When Pt8ZrSn7 (space group C2/m, monoclinic) (dopants close together) is calculated with r2SCAN meta-GGA, the shortest distance between the two Zr atoms is 3.687 Å. When La5ZrZn6Sn6 (space group P31m, trigonal) (dopants close together) is calculated with r2SCAN meta-GGA, the shortest distance between the two Zr atoms is 3.982 Å.